1. aqueous [Cu(C6H4N3)(H2O)], linear, singlet, ligand bound by 1 ring N; ligand, in any protonation state: benzotriazole: ωB97M-V/SMD//B3LYP-D4 with no outer waters ε_HOMO -8.424 eV, E(LUMO) (may correspond to a diffuse state) 0.627 eV, continuum solvation free energy ΔG_solv -115.3 kJ mol⁻¹, μ 13.32 D
2. C6H5N3 in water, singlet, protonated at ring N; ligand, in any protonation state: benzotriazole: ωB97M-V/SMD//B3LYP-D4 with no outer waters ε_HOMO -8.981 eV, E(LUMO) (may correspond to a diffuse state) 0.652 eV, continuum solvation free energy ΔG_solv -43.2 kJ mol⁻¹, μ 5.94 D
3. aqueous [Zn(NH3)5]²⁺ ion, five-coordinate TBP, S = 0: ωB97M-V/SMD//B3LYP-D4 with no outer waters ε_HOMO -10.129 eV, E(LUMO) (may correspond to a diffuse state) 0.687 eV, continuum solvation free energy ΔG_solv -801.1 kJ mol⁻¹, molecular dipole moment referenced to the center of mass 0.20 D
4. aqueous [FeCl(OH)(H2O)4], octahedral, quintet: ωB97M-V/SMD//B3LYP-D4 with no outer waters ε_HOMO -8.173 eV, E(LUMO) (may correspond to a diffuse state) 0.509 eV, continuum solvation free energy ΔG_solv -159.5 kJ mol⁻¹, μ 5.94 D
5. [Ga(C2O4)(H2O)4]⁺(aq), octahedral, singlet, ligand bound by 2 carboxyl O; ligand, in any protonation state: oxalate: ωB97M-V/SMD//B3LYP-D4 with no outer waters ε_HOMO -10.238 eV, E(LUMO) (may correspond to a diffuse state) 0.292 eV, continuum solvation free energy ΔG_solv -615.8 kJ mol⁻¹, molecular dipole moment referenced to the center of mass 30.27 D
6. aqueous [Pt(C2H3N3)(H2O)3]²⁺, square planar, singlet, ligand bound by 1 ring N, protonated at ring N; ligand, in any protonation state: 1,2,4-triazole: ωB97M-V/SMD//B3LYP-D4 with no outer waters ε_HOMO -10.242 eV, E(LUMO) (may correspond to a diffuse state) 0.304 eV, continuum solvation free energy ΔG_solv -857.3 kJ mol⁻¹, molecular dipole moment referenced to the center of mass 6.87 D
7. triply charged cation [Cr(C3H4N2)(H2O)5]³⁺ in water, octahedral, quartet, ligand bound by 1 ring N, protonated at ring N; ligand, in any protonation state: pyrazole: ωB97M-V/SMD//B3LYP-D4 with no outer waters ε_HOMO -10.186 eV, E(LUMO) (may correspond to a diffuse state) -0.487 eV, continuum solvation free energy ΔG_solv -1833.1 kJ mol⁻¹, molecular dipole moment referenced to the center of mass 13.98 D
8. water-solvated [ZrCl4(H2O)2] complex, geometry: octahedral, multiplicity: 1: ωB97M-V/SMD//B3LYP-D4 with no outer waters ε_HOMO -10.561 eV, E(LUMO) (may correspond to a diffuse state) -0.107 eV, continuum solvation free energy ΔG_solv -131.8 kJ mol⁻¹, μ 13.47 D
9. aqueous [TiO(NO3)(OH)(H2O)3], distorted octahedral, singlet, ligand bound by 1 O; ligand, in any protonation state: nitrate: ωB97M-V/SMD//B3LYP-D4 with no outer waters ε_HOMO -10.656 eV, E(LUMO) (may correspond to a diffuse state) 0.562 eV, continuum solvation free energy ΔG_solv -166.2 kJ mol⁻¹, μ 12.03 D
10. [Zr(H3SiO4)(OH)4(H2O)]⁻(aq), distorted octahedral, singlet, ligand bound by 1 O, protonated at O ×3; ligand, in any protonation state: silicate: ωB97M-V/SMD//B3LYP-D4 with no outer waters ε_HOMO -10.257 eV, E(LUMO) (may correspond to a diffuse state) 0.606 eV, continuum solvation free energy ΔG_solv -371.0 kJ mol⁻¹, molecular dipole moment referenced to the center of mass 10.59 D
11. aqueous [AuBr3(H2O)], square planar, singlet: ωB97M-V/SMD//B3LYP-D4 with no outer waters ε_HOMO -9.900 eV, E(LUMO) (may correspond to a diffuse state) -2.720 eV, continuum solvation free energy ΔG_solv -70.2 kJ mol⁻¹, μ 7.59 D
12. triply charged cation [Fe(NH3)2(H2O)4]³⁺ in water, octahedral, S = 5/2: ωB97M-V/SMD//B3LYP-D4 with no outer waters ε_HOMO -11.776 eV, E(LUMO) (may correspond to a diffuse state) -2.397 eV, continuum solvation free energy ΔG_solv -1901.0 kJ mol⁻¹, molecular dipole moment referenced to the center of mass 2.96 D
13. aqueous [Ti(C3H2O4)(OH)3(H2O)]⁻, distorted octahedral, singlet, ligand bound by 2 carboxyl O; ligand, in any protonation state: malonate: ωB97M-V/SMD//B3LYP-D4 with no outer waters ε_HOMO -9.935 eV, E(LUMO) (may correspond to a diffuse state) 0.579 eV, continuum solvation free energy ΔG_solv -312.9 kJ mol⁻¹, molecular dipole moment referenced to the center of mass 8.02 D
14. [Cu(C3H4N2)(OH)(H2O)3]⁺(aq), square pyramidal, doublet, ligand bound by 1 ring N, protonated at ring N; ligand, in any protonation state: imidazole: ωB97M-V/SMD//B3LYP-D4 with no outer waters ε_HOMO -9.358 eV, E(LUMO) (may correspond to a diffuse state) -0.244 eV, continuum solvation free energy ΔG_solv -307.6 kJ mol⁻¹, molecular dipole moment referenced to the center of mass 6.32 D
15. [CuF2]⁻(aq), geometry: linear, multiplicity: 1: ωB97M-V/SMD//B3LYP-D4 with no outer waters ε_HOMO -8.661 eV, E(LUMO) (may correspond to a diffuse state) 0.856 eV, continuum solvation free energy ΔG_solv -256.9 kJ mol⁻¹, molecular dipole moment referenced to the center of mass 0.01 D
16. aqueous [Al(NCS)(H2O)5]²⁺ ion, octahedral, singlet, ligand bound by 1 N; ligand, in any protonation state: thiocyanate: ωB97M-V/SMD//B3LYP-D4 with no outer waters ε_HOMO -9.103 eV, E(LUMO) (may correspond to a diffuse state) 0.246 eV, continuum solvation free energy ΔG_solv -1057.1 kJ mol⁻¹, molecular dipole moment referenced to the center of mass 26.69 D
17. triply charged cation [Ga(C3H4N2)2(H2O)4]³⁺ in water, octahedral, singlet, ligand bound by 2 ring N, protonated at ring N ×2; ligand, in any protonation state: pyrazole: ωB97M-V/SMD//B3LYP-D4 with no outer waters ε_HOMO -10.292 eV, E(LUMO) (may correspond to a diffuse state) 0.237 eV, continuum solvation free energy ΔG_solv -1709.6 kJ mol⁻¹, molecular dipole moment referenced to the center of mass 15.00 D
18. [FeF2(OH)(H2O)]⁻(aq), distorted tetrahedral, quintet: ωB97M-V/SMD//B3LYP-D4 with no outer waters ε_HOMO -7.690 eV, E(LUMO) (may correspond to a diffuse state) 0.725 eV, continuum solvation free energy ΔG_solv -332.1 kJ mol⁻¹, molecular dipole moment referenced to the center of mass 8.32 D
19. [Zn(C2H2N3)(H2O)5]⁺(aq), octahedral, singlet, ligand bound by 1 ring N; ligand, in any protonation state: 1,2,4-triazole: ωB97M-V/SMD//B3LYP-D4 with no outer waters ε_HOMO -9.541 eV, E(LUMO) (may correspond to a diffuse state) 0.418 eV, continuum solvation free energy ΔG_solv -376.7 kJ mol⁻¹, molecular dipole moment referenced to the center of mass 17.30 D
20. aqueous [RuF4(H2O)2]²⁻ ion, geometry: octahedral, multiplicity: 1: ωB97M-V/SMD//B3LYP-D4 with no outer waters ε_HOMO -6.620 eV, E(LUMO) (may correspond to a diffuse state) 0.918 eV, continuum solvation free energy ΔG_solv -963.5 kJ mol⁻¹, molecular dipole moment referenced to the center of mass 8.88 D
21. water-solvated [WOCl(OH)2(H2O)2] complex, distorted octahedron, spin multiplicity 2: ωB97M-V/SMD//B3LYP-D4 with no outer waters ε_HOMO -8.158 eV, E(LUMO) (may correspond to a diffuse state) 0.315 eV, continuum solvation free energy ΔG_solv -150.1 kJ mol⁻¹, μ 11.79 D
22. water-solvated [Cd(C4H4O6)(H2O)5] complex, capped trigonal prismatic, singlet, ligand bound by 1 alcohol OH and 1 carboxyl O, protonated at alcohol O and coordinated alcohol O; ligand, in any protonation state: L-tartrate: ωB97M-V/SMD//B3LYP-D4 with no outer waters ε_HOMO -9.775 eV, E(LUMO) (may correspond to a diffuse state) 0.422 eV, continuum solvation free energy ΔG_solv -345.7 kJ mol⁻¹, μ 26.69 D
23. water-solvated [Zr(C3H6NO2)(OH)3(H2O)] complex, distorted octahedral, singlet, ligand bound by 1 amine N and 1 carboxyl O; ligand, in any protonation state: L-alaninate: ωB97M-V/SMD//B3LYP-D4 with no outer waters ε_HOMO -10.199 eV, E(LUMO) (may correspond to a diffuse state) 0.626 eV, continuum solvation free energy ΔG_solv -170.9 kJ mol⁻¹, μ 12.47 D
24. water-solvated [Cr(OH)2(H2O)3] complex, square pyramidal, quintet: ωB97M-V/SMD//B3LYP-D4 with no outer waters ε_HOMO -7.693 eV, E(LUMO) (may correspond to a diffuse state) 0.437 eV, continuum solvation free energy ΔG_solv -163.4 kJ mol⁻¹, μ 4.07 D
25. N2H4 in water, singlet; ligand, in any protonation state: hydrazine: ωB97M-V/SMD//B3LYP-D4 with no outer waters ε_HOMO -9.642 eV, E(LUMO) (may correspond to a diffuse state) 1.590 eV, continuum solvation free energy ΔG_solv -22.7 kJ mol⁻¹, μ 2.79 D
26. water-solvated [Pd(C2O4)(H2O)2] complex, square planar, singlet, ligand bound by 2 carboxyl O; ligand, in any protonation state: oxalate: ωB97M-V/SMD//B3LYP-D4 with no outer waters ε_HOMO -10.034 eV, E(LUMO) (may correspond to a diffuse state) -0.332 eV, continuum solvation free energy ΔG_solv -192.0 kJ mol⁻¹, μ 20.78 D
27. [SnCl5(H2O)]⁻(aq), geometry: octahedral, multiplicity: 1: ωB97M-V/SMD//B3LYP-D4 with no outer waters ε_HOMO -10.043 eV, E(LUMO) (may correspond to a diffuse state) -0.713 eV, continuum solvation free energy ΔG_solv -220.1 kJ mol⁻¹, molecular dipole moment referenced to the center of mass 7.52 D
28. [Sn(OH)(H2O)3]⁺(aq), distorted seesaw, singlet: ωB97M-V/SMD//B3LYP-D4 with no outer waters ε_HOMO -9.780 eV, E(LUMO) (may correspond to a diffuse state) 0.577 eV, continuum solvation free energy ΔG_solv -355.9 kJ mol⁻¹, molecular dipole moment referenced to the center of mass 11.81 D
29. aqueous [Zr(C2H5NO2)(OH)2(H2O)4]²⁺ ion, distorted dodecahedral, singlet, ligand bound by 2 carboxyl O, protonated at amine N; ligand, in any protonation state: glycinate: ωB97M-V/SMD//B3LYP-D4 with no outer waters ε_HOMO -10.902 eV, E(LUMO) (may correspond to a diffuse state) 0.426 eV, continuum solvation free energy ΔG_solv -906.3 kJ mol⁻¹, molecular dipole moment referenced to the center of mass 17.92 D
30. triply charged cation [Ru(C2H3N)(H2O)5]³⁺ in water, octahedral, doublet, ligand bound by 1 N; ligand, in any protonation state: acetonitrile: ωB97M-V/SMD//B3LYP-D4 with no outer waters ε_HOMO -10.745 eV, E(LUMO) (may correspond to a diffuse state) -1.981 eV, continuum solvation free energy ΔG_solv -1827.1 kJ mol⁻¹, molecular dipole moment referenced to the center of mass 3.06 D
31. aqueous [AsO2(HO2)2]⁻, distorted tetrahedral, singlet, ligand bound by 2 O, protonated at O ×2; ligand, in any protonation state: peroxide: ωB97M-V/SMD//B3LYP-D4 with no outer waters ε_HOMO -10.411 eV, E(LUMO) (may correspond to a diffuse state) 0.789 eV, continuum solvation free energy ΔG_solv -323.5 kJ mol⁻¹, molecular dipole moment referenced to the center of mass 8.22 D
32. aqueous [MnCl4]²⁻ ion, tetrahedral, sextet: ωB97M-V/SMD//B3LYP-D4 with no outer waters ε_HOMO -8.874 eV, E(LUMO) (may correspond to a diffuse state) 0.763 eV, continuum solvation free energy ΔG_solv -692.3 kJ mol⁻¹, molecular dipole moment referenced to the center of mass 0.01 D